Computed values

The (100) surface of KAuBr3 in C2/m (10.8 Å film) was studied in HSE06 hybrid DFT (remark: doubtful: it includes the strain energy of another functional's geometry), where its surface energy equals 0.11 J/m².
Within r2SCAN meta-GGA, the (0 1 0) face of Ga2AlB2P5 in Cm (film 7.1 angstroms in thickness) is found to have a surface energy of 0.94 J/m².
The (0 0 1) face of KGeTe3 in P-1 (film 6.5 angstroms in thickness) was studied in HSEsol+SOC (remark: doubtful: it includes the strain energy of another functional's geometry), where its surface energy equals 0.28 J/m².
Within DFT (PBEsol), the (1 0 0) face of Zr2Ni2Sn intermetallic in P42/mnm (film 7.0 angstroms in thickness) is found to have a surface energy of 2.06 J/m².